Crystal; Space group; System; Functional; Remark; Result
reaction Ti(N(CH₃)₂)4(g) + SiH₂Cl₂(g) → Ti(N(CH₃)₂)3(SiHCl₂)(g) + HN(CH₃)₂(g); -; -; ωB97M-V//ωB97X-D3(BJ); -; "ratio of the Eckart tunneling-corrected to the uncorrected rate constant for the highest TS at 100 °C 2; ratio of the Eckart tunneling-corrected to the uncorrected rate constant for the highest TS at 200 °C 1.6; ratio of the Eckart tunneling-corrected to the uncorrected rate constant for the highest TS at 300 °C 1.4; ratio of the Eckart tunneling-corrected to the uncorrected rate constant for the highest TS at 400 °C 1.3"
abstraction reaction IrH(PF₃)₄ + NH₂ → Ir(PF₃)₄ + NH₃ in the gas phase; -; -; transition-state theory with Eckart tunneling on ωB97M-V//ωB97X-D3(BJ); "not checked against measurements; overstated, as the saddle lies below the reactants; strong spin-orbit coupling is left out"; "log10 k_HPL at 100 °C (k in cm³/molecule/s) -13.2; log10 k_HPL at 200 °C (k in cm³/molecule/s) -13.2; log10 k_HPL at 300 °C (k in cm³/molecule/s) -13.2; log10 k_HPL at 400 °C (k in cm³/molecule/s) -13.2"
GaN; -; Ge–Ca complex (Ge_Ga–Ca_Ga), most stable configuration of each charge state; DD-r²SCAN; not checked against measurements; "lowest principal value of the force dipole tensor at defect charge q = 0 (positive when it dilates the crystal) 10.9 eV; middle principal value of the elastic dipole tensor Pij at q = 0 (positive = expands the crystal) 13.4 eV; maximum eigenvalue of the elastic dipole tensor Pij for q = 0 (positive = expansive) 13.7 eV"
reactant complex of the gas-phase ligand exchange YCp3 + Al(CH3)3 → Y(CH3)Cp2 + Al(CH3)2Cp; -; singlet spin state; PBE0-D3(BJ)//ωB97X-D3(BJ); not checked against measurements; H − H(separated reactants) at 298 K -43.2 kJ mol⁻¹
beta-Si3N4; P63/m; Ge on Si's site next to Si on N's site, charge +2, spin 1/2, on the N site with 3 Si at a mean 1.74 Å, about Cs symmetry, nucleus: Si with 3 N at 1.72 to 1.75 Å, 2.5 Å from the atom with the most spin, mean of 2 alike; r²SCAN on HSE06 geometries; the isotropic part lacks core polarization; "isotropic ²⁹Si hyperfine parameter A_iso -224 MHz; axial component b of the ²⁹Si hyperfine tensor (A∥ = a + 2b) -20.8 MHz"
clean amorphous Al₂O₃ surface; -; "etch step *AlF + HF(g) → *AlF-F + H (on 1 O) (HF splitting its H-F bond; once the site has reacted with 1 HF), at a site with one Al that starts bonded to F at 1.66, O at 1.71, O at 1.79 and O at 1.83 Å, 1.11 nm² cell"; transition-state theory on RPBE//r²SCAN+rVV10; "not checked against measurements; one patch of a glass that a learned potential made"; "log₁₀[k(25 °C)/s⁻¹] for reaction from the adsorbed complex 9.3; log₁₀[k(250 °C)/s⁻¹] for reaction from the adsorbed complex 10.8; log₁₀[k(600 °C)/s⁻¹] for reaction from the adsorbed complex 11.6"
Zn solute at the Σ9(114)[1-10] STGB in fcc Ir; -; 1 solute atom per 1.25 nm²; PBEsol; "only its sign in r2SCAN was checked against measurements; the parted cell's thin grains changed as it relaxed"; free-surface minus interface segregation energy per solute atom (Rice-Wang, negative = embrittling), with the most stable site on either fracture surface -0.90 eV
InAl3As4; P-43m; W on In's site, an ordered alloy; r2SCAN; -; "nearest-neighbor W-As distance (charge state +1) 2.48 angstrom; displacement of W from the lattice site in charge state +1 0.01 angstrom"
(10-14)-oriented NiCl₂ surface; -; ligand transfer Cl* + Ga(CH3)3 → CH3* + GaCl(CH3)2, which hands CH3 to a top Ni atom (originally bonded to 5 Cl), 1.44 nm^2 surface supercell; RPBE//r²SCAN+rVV10; "not checked against measurements; its electronic state is in doubt; the product has a lower form"; "energy change of reaction, separated reactants to products after desorption 0.31 eV; ΔE_des of the gaseous product -0.54 eV"
Al(C₂H₅)₃(ads) on (Al,Rh)-terminated RhAl(110) with preadsorbed Al (15.8 nm⁻²); -; cell cross-section 1.01 nm^2; r²SCAN+rVV10//rev-vdW-DF2; "the same calculation in rev-vdW-DF2 missed its lab check on clean surfaces; the surface itself rearranges"; "adsorption energy (negative values indicate binding) -1.39 eV; ΔE_ads relative to the clean surface (positive = weaker adsorption) 0.59 eV"
amorphous La2O3; -; reaction La-O + NH3 → La-NH2 + H-O of one molecule with one La-O bond, at one 2.46 Å bond picked as typical, with the attacked La bonded to 7 O, and the leaving O to 4 La at angles of 104°, 106° and 135° to the bond; r²SCAN on r²SCAN+rVV10 geometries; "barely checked against measurements; a learned potential made the glass; other bonds change too; probably about 0.2 eV too low, to judge by coupled cluster on molecules; the search is unsure in glasses with a metal; includes the molecule's move from another atom, where it may react more easily; the attacked bond doesn't fully break"; barrier to reaction from the molecule's energetically most favourable state beside the bond 1.15 eV
fluorinated monoclinic HfO2(-111), with 18.3 F per nm²; -; O atom (bonded to C, and to Hf of the surface) of intact adsorbed EtCOOH, coverage 0.76 per nm²; PBEsol ΔSCF on r²SCAN+rVV10 geometries; "its lab check passed, but had no case like this; the surface is metastable, as it has a lower form; a bond of the surface opens"; "EB(O 1s) (adsorbate-free surface E_vac = 0, calibrated to one experimental line) 539.17 eV; O 1s relative binding energy (substrate line set to zero) 1.34 eV"
threefold-coordinated Ga atom with one dangling bond and three N neighbours, near the interface between Al₂SiO₅ and GaN(0001); -; 0.9 Å into the GaN from interface 1, the Ga face, (0001), of GaN against Al2SiO5, total charge 0, reaction: among the atoms of Ga• + H2, a step that breaks H-H and forms Ga-H; RPBE; "one path at one site in one model; the end was held apart, and is no minimum; not checked against measurements"; reaction energy 0.49 eV
exchange reaction TiHI₃(g) + SiH₄(g) → TiH₂I₂(g) + SiH₃I(g); -; -; ωB97X-D3(BJ); -; "singlet TS entropy relative to isolated reactants (T = 298 K, p = 1 bar) -156.2 J/(mol K); ΔZPVE from the separated reactants to the singlet TS 11.0 kJ mol⁻¹"
interstitial Si near the interface of SiO2 on Si(001) (model 3); -; interface 1, 4.2 Å into a-SiO₂, charge +2: bonded to 4 O, charge 0: bonded to 3 O + 1 Si; HISS; "one site in one model; shallow levels aren't counted; the defect moves or rebonds away from this site"; "preferred charge state for a Fermi level at the Si valence-band edge 1 e; equilibrium defect charge for the Fermi level at EC of Si 0.00 e"
oxygen vacancy in amorphous In–Y–O (In:Y = 5:1); -; -; HISS; "a learned potential made the glass; not checked against measurements; some of its traps are shallow in r2SCAN, and may ionise in a larger cell; leaves out sites that trap nothing; at some sites another trap is over 1 eV lower"; "σ of ε(+2/0) over sites 0.43 eV; standard deviation over sites of the transition level ε(+2/0), including any exothermic hop at each charge 0.59 eV; inter-site standard deviation of the ε(+2/0) transition level, same-site charge states 0.54 eV"
hydroxylated rutile SnO₂(110) with 4.7 terminal OH and 4.7 bridging OH per nm²; -; "reaction O-H* + O-ZnEt* → (O)2Zn* + C2H6 (later ligand exchange; following O-H* + ZnEt2 → O-ZnEt* + C2H6; the grafted Zn is bonded to one O and one OH of the surface), periodic surface cell, 1.29 nm²"; rev-vdW-DF2//r²SCAN+rVV10; "r2SCAN+rVV10 missed its lab check on barriers; sensitive to the slab's thickness"; "activation barrier 0.89 eV; reverse barrier from the adsorbed products 0.70 eV"
m-ZrO₂; -; Y substituting for Zr (Y_Zr), N↑ − N↓ equivalent to 1 μB at q = 0 and 0 μB at q = -1; HISS; the same atoms are lower as another defect; "total mass-weighted distortion ΔQ (0/-1) 2.85 amu^½ Å; maximum atomic displacement between charge states 0 and -1 0.19 angstrom"
organosilicate glass (SiCOH) with one methyl group to each Si (modelled as Si22C22O33H66); -; reaction Si-CH3 + H2S → Si-SH + CH4 of one molecule with one Si-CH3 bond, lowest found in a search over such bonds; r²SCAN+rVV10; "barely checked against measurements; the glass is a bond-switching model; probably about 0.2 eV too low, to judge by coupled cluster on molecules"; energy of the activated complex relative to the free gas and the bare glass 1.82 eV
a single Ti adatom at a close-packed step of Pt(100); -; -; transition-state theory on RPBE with r²SCAN+rVV10's prefactor; "the same calculation in r2SCAN+rVV10 missed its lab check on barriers; the adatom is metastable, as it's lower once it enters or rearranges the surface"; "hopping rate per path along the step edge, at its foot, at 25 °C 0.011 s⁻¹; hopping rate per path along the step edge, at its foot, at 100 °C 9.8 s⁻¹; hopping rate per path along the step edge, at its foot, at 250 °C 24000 s⁻¹; hopping rate per path along the step edge, at its foot, at 400 °C 1.8e+06 s⁻¹"
a single Co adatom on Al(111) with Ga in a quarter of its top layer; -; -; r²SCAN+rVV10; "this method missed its lab check on metal adatoms; the adatom is metastable, as it's lower once it enters or rearranges the surface; functionals disagree on its spin; the added element's arrangement is assumed"; energy of adsorption from the free atom (negative for stable adsorption) -3.185 eV
5-layer stack of H-MoTe2 in AbA CaC BcB CaC AbA stacking; -; stacking order: bottom → top, anions: uppercase; optB86b-vdW; not checked against measurements; "V_2 − V_1 (mean electrostatic potential at each layer's atoms, layers numbered from the bottom) 63.6 mV; V_3 − V_2 (mean electrostatic potential at each layer's atoms, layers numbered from the bottom) 54.2 mV; V_4 − V_3 (mean electrostatic potential at each layer's atoms, layers numbered from the bottom) -54.2 mV; V_5 − V_4 (mean electrostatic potential at each layer's atoms, layers numbered from the bottom) -63.6 mV"
regular Hf-O bond in the near-interface region of HfO₂ on the (110) surface of GaAs; -; 1.8 Å into the amorphous HfO2 from interface 1, the upper (110) face of GaAs against HfO2, total charge 0, reaction: Hf-O + H2 → Hf-H + H-O; r²SCAN+rVV10; "one path at one site in one model; the products have a lower arrangement; not checked against measurements"; final-state energy relative to the isolated neutral site and gas-phase H₂ 1.11 eV
(101) surface of α-cristobalite SiO₂ with a single-silanol density of 4.9 nm⁻²; -; "C atom (in a molecule with no bond to the surface; bonded to 3 H and C; one of 3 alike) of intact adsorbed dicobalt hexacarbonyl tert-butylacetylene, at a coverage of 0.61/nm²"; HSE06 ΔSCF on r²SCAN+rVV10 geometries; not checked against measurements; core-level C 1s binding-energy shift (relative to C bonded to 3 H and C in gaseous CCTBA) -0.62 eV
AlN; -; Hf–Ca complex (Hf_Al–Ca_Al), charge 0, atom: N with 2 Al at 1.85 Å, 1 Hf at 1.98 Å and 1 Ca at 2.23 Å, 2.0 Å from the defect; r²SCAN ΔSCF; such values missed their lab check; "change in nitrogen 1s binding energy from its perfect-crystal value -0.49 eV; initial-state term of ΔEB(N 1s) (defective minus perfect crystal) -0.23 eV; final-state contribution to the N 1s core-level shift relative to the perfect crystal -0.26 eV"
solid V(C8H11)2 (C8H11 has SMILES CC1(C)C=C[CH-]C=C1); -; molecular solid crystallizing in P21/c, primitive cell containing 4 formula units; rev-vdW-DF2; -; "ρ_calc 1.300 g/cm^3; unique-axis length 8.941 angstrom"
MgO; -; Li–Ga complex (Li_Mg–Ga_Mg), charge +1, spin 1/2, about Cs symmetry, nucleus: O with 5 Mg at 2.14 to 2.22 Å and 1 Li at 2.31 Å, with the most spin; HSE06; HSE06, which gave the structure, may spread the hole too far; "¹⁷O hyperfine coupling (Axx + Ayy + Azz)/3 -38.0 MHz; axial component of the ¹⁷O hyperfine tensor, (A∥ − A_iso)/2 -103 MHz; nuclear quadrupole coupling constant of ¹⁷O -13.4 MHz; asymmetry parameter η 0.00; ∫(ρ↑ − ρ↓) dV over the atom's Voronoi cell 0.679 electrons; l = 0 projected spin population in the atom's PAW sphere 0.010 electrons"
[Co(C₂H₄NO₂)₃]⁻ in aqueous solution; -; "octahedral, quartet, ligand bound by 3 amine N and 3 carboxyl O; ligand, in any protonation state: glycinate"; B3LYP-D4/C-PCM with no outer waters; -; "shortest Co–O(carboxyl) bond length 2.124 angstrom; length of the longest cobalt–carboxyl oxygen bond 2.129 angstrom; shortest bond length from Co to the ligand's amine N 2.166 angstrom; longest Co–N bond to the ligand's amino group 2.174 angstrom"
Al on the Mo site at the tetragonal MoSi₂(110)/O-terminated α-quartz SiO₂(0001) coincidence interface; -; on the most loosely packed Mo site, 1.59 nm²/solute, 9:7 matched surface cells, rotated 19°, SiO₂ strained by 4.4%/4%; r2SCAN; "not checked against measurements; an idealized interface, with no sites tried inside the SiO2; the partner has distorted"; E_seg vs. substitutional solute in bulk MoSi₂ (E_seg < 0: segregation favored) -2.91 eV
scission of the Si-N bond of SiF₃-N(SiH₃)₂ (a Si3N4 model cluster) by OH⁻ in aqueous solution; -; 1 further explicit water, etchant at 1 mol/L, associative path; ωB97M-V/C-PCM//B3LYP-D4; "this method missed its lab check; no saddle was found, so a constrained structure stands in for it; with so few waters the separated reactants lie too high, so the etchant seems too reactive"; ΔG at 25 °C from the separated reactants to the first transition state (Si–O bond formation with hydrogen transfer) 31.5 kJ mol⁻¹
amorphous In-Ga-Zn-O (In:Ga:Zn = 2:2:1); -; "O atom (bonded to 2 In and 1 Ga; 3.46 Å from the defect) at interstitial H (charge -1; as a hydroxyl; nearest metals In at 2.6 Å, Ga at 2.7 Å, In at 2.8 Å, Ga at 2.8 Å and In at 2.8 Å)"; r2SCAN; "not checked against measurements; a learned potential made the glass; metals trap two of the electrons, and in HSE06 such forms are almost never as stable as charge +1; includes a lasting rearrangement of the glass; without the cell's charged background, about 0.2 eV higher per unit of positive charge; with the core hole its sign may differ"; "O 1s BE shift (initial state only) vs. mean O BE of the defect-free film -0.43 eV; O 1s binding energy shift in the initial-state approximation, relative to the same atom without the defect -0.60 eV"
bare Rh(111); -; reacted MoOCl4 (split into Cl2MoO (on Rh) and 2 × Cl (on Rh)), coverage 1.01 per nm²; r²SCAN on r²SCAN+rVV10 geometries; other products may be lower; Φ_(surface+adsorbate) 5.26 eV